{"formula": "monoclinic Al₂CaO₄", "sg": "P2₁/m, no. 11", "xc": "r2SCAN+U, at the excited state's structure", "energy depth of the 5d state of trivalent cerium below the conduction-band edge [eV]": 1.06}
{"formula": "hexagonal La₂Si₃O₉", "sg": "P6₃/m, no. 176", "xc": "r2SCAN+U, at the excited state's structure", "energy depth of the 5d state of trivalent cerium below the conduction-band edge [eV]": 0.83}
{"formula": "tetragonal LaOI", "sg": "P4/nmm, no. 129", "xc": "PBEsol, at the excited state's structure", "energy depth of the 5d state of trivalent cerium below the conduction-band edge [eV]": 0.48}